formula  space group  system  method  remark  result
gas-phase reaction Zn(C2H5)(dmap) → ZnH(C2H5) + CH3N(CH3)CH2C(CH3)O  -  dmap: 1-dimethylamino-2-propoxide  r2SCAN+rVV10//PBE0-D3(BJ)  not checked against measurements  reaction enthalpy at 298 K 155.1 kJ/mol
amorphous InGaZnO4 (cooled at 3 K/ps)  -  In atom (bonded to 5 O and 1 H; to 5 O without the defect; 1.95 Å from the defect) at interstitial H (charge -1; as H on metal; nearest metals Zn at 1.7 Å, In at 2.0 Å, Ga at 2.4 Å, Zn at 3.0 Å and Ga at 3.1 Å)  r²SCAN  such values missed their lab check, which had only other elements; a learned potential made the glass; usually not the lowest form at this charge; the sign means little, as η is near 1  quadrupole coupling C_Q of ¹¹⁵In 224 MHz; field-gradient asymmetry η 0.92
amorphous SiO2 with 4.1 OH per nm²  -  Mo(C6H6)2 adsorbed on a full inhibitor layer of bis(dimethylamino)dimethylsilane (bound by SiMe2(NMe2)2 + H* → SiC4H12N* + C2H7N; 2.1 per nm²), 1.45 nm² cell, gas at 10 Pa  transition-state theory on HSE06-D3(BJ)//r2SCAN+rVV10  not checked against measurements; a structure isn't fully relaxed; one patch of a glass that a learned potential made; the slab has a lower form; with estimated vibrations  log10 of the equilibrium fractional coverage by the intact molecule, ignoring reactions (250 °C) -5.7
CrO⁻ + F dissociation channel of electron attachment to an isolated CrOF molecule  -  -  B2GP-PLYP-D3(BJ)//ωB97X-D3(BJ)  not checked against measurements; spin-contaminated; a ground state's spin is unsure  thermochemical threshold energy at 0 K 4.25 eV
YPt2Si2  P4/nmm  r2SCAN structure  PBEsol + Boltzmann transport with a constant mean free path  not checked against measurements  transverse orbital magnetoresistance Δρ/ρ (averaged over three axes, with field times mean free path at 100 T nm) 2.6 %; transverse orbital magnetoresistance Δρ/ρ (averaged over three axes, with field times mean free path at 1000 T nm) 56 %; longitudinal orbital magnetoresistance Δρ/ρ (averaged over three axes, with field times mean free path at 100 T nm) 1.0 %; longitudinal orbital magnetoresistance Δρ/ρ (averaged over three axes, with field times mean free path at 1000 T nm) 15 %
m-ZrO2 (110) slab in vacuum (P21/c, 8 cation layers)  -  with 3 HF taken up on each face per 39 Å² cell  r2SCAN+rVV10  not checked against measurements  change from the bulk in the spacing between cation layers 1 and 2 (counted from the surface, mean of both faces) 4.4 %; change from the bulk in the spacing between cation layers 2 and 3 (counted from the surface, mean of both faces) -2.4 %; change from the bulk in the spacing between cation layers 3 and 4 (counted from the surface, mean of both faces) 2.5 %; change from the bulk in the spacing between cation layers 4 and 5 (counted from the surface, mean of both faces) -1.3 %
an extra Sb atom in amorphous W2N  -  relaxed from the largest voids, mean over sites  r²SCAN  not checked against measurements; a learned potential made the glass; the glass settled further at some sites  solution energy (against bulk Sb) 0.59 eV
2H-tungsten disulphide  -  Al_i defect  G₀W₀@r2SCAN + r2SCAN+rVV10 relaxation energies  a lower state may be missing; not converged with the cell's size; not checked against measurements  transition level above valence band (+2/+1) 0.20 eV